* clean ruthenium (0001) surface, trimethylaluminium adsorbed on a full inhibitor layer of (dimethylamino)trimethylsilane (bound by SiMe3(NMe2) → SiC5H14N* + ½ H2; 1.9 per nm²), less one molecule per cell,, supercell area of 1.57 nm²: r2SCAN+rVV10 closest Al···Ru contact, Al of the molecule to Ru of the surface 2.54 Å, height of the precursor Al atom above the topmost heavy atom of the undisturbed layer -2.6 Å, sum of the Bader net atomic charges over the adsorbed molecule 0.39 e
* H2S adsorbed on Si(111), with one H on each top Si atom, coverage 0.87 per nm², intact: r2SCAN+rVV10 (remark: not checked against measurements) E_ads (negative for stable adsorption) -0.12 eV
* HNCO adsorbed on the hydroxylated (0001) surface of α-Al2O3, with 15.3 bridging OH groups per nm², coverage 0.73 × 10¹⁴ cm⁻², molecular state: r2SCAN+rVV10 min. d(H···O), H-bond with the adsorbed molecule's N-H as the donor 1.55 Å, maximum adsorption-induced N–H bond length change 0.067 Å, maximum adsorption-induced C–O bond length change 0.008 Å, maximum adsorption-induced C–N bond length change -0.004 Å
* In-Zn-O in the amorphous phase (In:Zn at. ratio 1:1), Zn atom (bonded to 3 O; to 4 O without the defect; 1.69 Å from the defect) at an O vacancy (charge 0; the missing O was bonded to 1 In and 3 Zn; nearest metals In at 1.7 Å, Zn at 1.7 Å, Zn at 1.7 Å, Zn at 2.6 Å and Zn at 3.3 Å): r²SCAN (remark: not checked against measurements; a learned potential made the glass; with the core hole its sign may differ) initial-state Zn 1s core-level binding energy shift relative to the Zn average in the defect-free film 0.53 eV, initial-state chemical shift of the Zn 1s XPS binding energy from the same atom's defect-free value 0.70 eV
* bare RuAl(110), C atom (bonded to 3 H, and to Al and 2 Ru of the surface) of intact adsorbed CH3, coverage 1.00 per nm²: PBEsol ΔSCF on r2SCAN+rVV10 geometries (remark: not checked against measurements) XPS chemical shift of C 1s vs. C bonded to 4 H in CH4(g) (adsorbate-free surface work function added) -1.84 eV
* Ga-Zn-O in the amorphous phase (Ga:Zn at. ratio 2:1), O atom (bonded to 1 Ga and 2 Zn; 3.17 Å from the defect) at an O vacancy holding one H (charge -1; as H on metal; the missing O was bonded to 3 Ga; nearest metals Ga at 1.9 Å, Ga at 1.9 Å, Ga at 2.3 Å, Zn at 3.2 Å and Ga at 3.3 Å): HSE06 on r2SCAN geometries (remark: such values missed their lab check; a learned potential made the glass; metals trap two of the electrons, and in HSE06 such forms are almost never as stable as charge +1) ¹⁷O quadrupole coupling constant (C_Q) -4.17 MHz
* SiO2(101) (α-cristobalite, 4.9 single silanols/nm²), band of the Si-O stretch of OH bonded to Hf and Si (mixed with the motion of the slab's own bonds; one mode per cell) at the reacting site after the step Hf-O-H* + ZrCl4 → Hf-O-ZrCl3* + HCl (earlier: HfCl4 binds at O-H and loses Cl as HCl, then H2O replaces the grafted group's Cl with OH, releasing HCl (three times)), simulation cell of 1.6 nm²: PBEsol (remark: such values missed their lab check in r2SCAN+rVV10; the product may have lower forms; less sure, as it couples to atoms that were held) vibrational frequency in the harmonic approximation 802 cm⁻¹
* clean copper (111) surface, reaction Hf(OtBu)4 → Hf(OtBu)3* + OtBu* (Hf(OtBu)4 = tetrakis(tert-butoxo)hafnium) at a full inhibitor layer of aniline (bound by aniline → C6H6N* + ½ H2; 5.4 per nm²), less one molecule per cell,, supercell area of 1.48 nm²: r2SCAN+rVV10 (remark: not checked against measurements; a surface atom is drawn up, over an unknown barrier; from a constrained structure, not a true saddle; the inhibitors move aside, over an unknown barrier) transition-state energy relative to the separated reactants 3.49 eV, barrier height measured from the adsorbed state 4.33 eV, transition-state destabilization by the inhibitor (positive if raised), inhibited minus uninhibited surface at their respective best sites 4.53 eV
* isolated Y⁰–Tc⁰ atom pair, energetically lowest electronic state obtained: scalar-relativistic r2SCAN energy of the next electron configuration found above the lowest at 1.8 Å separation 0.41 eV, energy of the next electron configuration found above the lowest at 2 Å separation 0.09 eV
* gas-phase dissociative electron attachment e⁻ + Cl2 → Cl⁻ + Cl, parent molecule: chlorine: PBE0-D3(BJ)//ωB97X-D3(BJ) (remark: not checked against measurements) thermodynamic threshold energy at 0 K -1.03 eV
* Ni5Al3 [Cmmm], oxygen interstitial defect, in the setting with a < b: r2SCAN + defect scattering theory (remark: not checked against measurements) direction-averaged residual resistivity per atomic percent in the dilute limit 23.2 μΩ cm per at.%, Δρ0,a/c in the dilute limit 19.7 μΩ cm per at.%, b-axis residual resistivity per atomic percent in the dilute limit 31.5 μΩ cm per at.%, residual resistivity increase per at.% of defects along [001], dilute limit 18.3 μΩ cm per at.%
* amorphous InGaZnO4, O atom (bonded to 1 In, 1 Ga and 1 Zn; 2.94 Å from the defect) at an O vacancy (charge +2; the missing O was bonded to 2 In, 1 Ga and 1 Zn; nearest metals In at 2.3 Å, In at 2.3 Å, Zn at 2.5 Å, Ga at 2.9 Å and Ga at 3.2 Å): HSE06 on r2SCAN geometries (remark: such values missed their lab check; a learned potential made the glass) ¹⁷O quadrupole coupling constant (C_Q) 4.26 MHz
* a free-standing (010) film of 2 cation layers cut from polar orthorhombic (Pca21) HfO2, polar axis c, with 2 × (O replaced by 2 F) on each face per 26 Å² cell: one-shot HSE06 on r2SCAN+rVV10 orbitals and geometries (remark: not checked against measurements) energy of the uncleaved crystal above the bulk monoclinic phase (space group P21/c) 71.9 meV per cation
* freestanding (100)-oriented Hf0.5Zr0.5O2 thin film 6 cation layers thick, cut from the ferroelectric orthorhombic Pca2_1 phase, polar axis c, Hf and Zr in alternate planes, with 1 × (3 O replaced by 2 N) on each face per 26 Å² cell: r2SCAN+rVV10 (remark: not checked against measurements) layer-averaged cation Bader charge (cation layer 1, numbered from the positive face of the polarisation) 2.46 e, layer-averaged cation Bader charge (cation layer 2, numbered from the positive face of the polarisation) 2.53 e, layer-averaged cation Bader charge (cation layer 3, numbered from the positive face of the polarisation) 2.67 e, layer-averaged cation Bader charge (cation layer 4, numbered from the positive face of the polarisation) 2.67 e, layer-averaged cation Bader charge (cation layer 5, numbered from the positive face of the polarisation) 2.57 e, layer-averaged cation Bader charge (cation layer 6, numbered from the positive face of the polarisation) 2.46 e
* 3C-SiC [F-43m], Er on C's site: HSE06 (remark: a less sure level; not checked against measurements; 4f levels left out) (3+/2+) defect level above the top of the valence band 1.08 eV, (3+/2+) defect level below the bottom of the conduction band 1.15 eV
* TaCl5 on Si-terminated TaSi2(10-12): r2SCAN+rVV10//rev-vdW-DF2 (remark: the same calculation in rev-vdW-DF2 missed its lab check) adsorption energy (negative values indicate binding) -1.86 eV, formation energy relative to Ta(s), HCl(g) and H2(g) -6.02 eV
* gaseous OsF6, name: osmium hexafluoride: ωB97X-D3(BJ) Os–F distance (center to ligand) 1.829 Å, smallest angle subtended at osmium by two bonded fluorine atoms 89 °, θ_max(F–Os–F) 180 °
* RhBe [Pm-3m]: PBEsol (remark: not checked against measurements) ballistic-limit conductance per cross-sectional area, current crossing the (001) plane 1.41 ×10¹⁵ S/m², ballistic-limit conductance per cross-sectional area, current crossing the (110) plane 1.44 ×10¹⁵ S/m², ballistic-limit conductance per cross-sectional area, current crossing the (111) plane 1.45 ×10¹⁵ S/m², ⟨G/A⟩ in the ballistic limit, averaged over all plane normals 1.43 ×10¹⁵ S/m²
* the gas-phase ion-pair formation e⁻ + YOF → YF⁺ + O⁻ + e⁻: r2SCAN-D4//ωB97X-D3(BJ) (remark: not checked against measurements) thermodynamic threshold energy at 0 K 11.41 eV
* gaseous P, name: phosphorus atom: ωB97M-V//ωB97X-D3(BJ) (remark: not checked against measurements) EA_ad 0.78 eV
* gas-phase ligand exchange Cu(acac)2 + SiH2Cl2 → Cu(acac)Cl + SiH2ClOC(CH3)(CHC(CH3)(O)), acac: acetylacetonate: ωB97X-D3(BJ) r(Cu–Cl) for the bond formed in the first product 2.11 Å, Cu–Cl Mayer bond order in the first product (new bond) 1.03, q_Hirshfeld(Cu) in product 1 0.61 e, new Si–O bond length in the second product 1.72 Å, MBO of the newly formed Si–O bond in product 2 1.38, Hirshfeld (stockholder) charge on the second product's Si atom 0.35 e
* La_Hf in the TiN(001)/a-HfO2/TiN(001) stack with 5.2 excess O per nm², interface #2, 9.5 Å from the electrode's outermost atomic layer, in amorphous HfO2, CN = 7 (O), 8.6×10¹³/cm²: r²SCAN (remark: one site in one model) defect charge state q at the Fermi level of the electrode -1 e, number of electrons transferred from the defect to the electrode (Bader) -0.31, Bader charge of the La atom 2.16 e, La–O bond length, the shortest bond of the La atom 2.27 Å
* IrHF5(a) → IrF5(a) + H(a) on IrAl(110)-Al/Ir: rev-vdW-DF2 (remark: this method missed its lab check) barrier height from the adsorbed reactant to the transition state 0.03 eV
* isolated Na⁰–Rb⁰ atom pair, lowest-energy electronic solution found, interaction potential in units of the bare nucleus–nucleus Coulomb energy: scalar-relativistic r2SCAN (remark: not checked against measurements) ratio of the interatomic potential to the unscreened nuclear Coulomb repulsion at 0.2 Å 0.267, ratio of the interatomic potential to the unscreened nuclear Coulomb repulsion at 0.25 Å 0.209, ratio of the interatomic potential to the unscreened nuclear Coulomb repulsion at 0.3 Å 0.165, ratio of the interatomic potential to the unscreened nuclear Coulomb repulsion at 0.35 Å 0.131, ratio of the interatomic potential to the unscreened nuclear Coulomb repulsion at 0.4 Å 0.106, ratio of the interatomic potential to the unscreened nuclear Coulomb repulsion at 0.45 Å 0.0874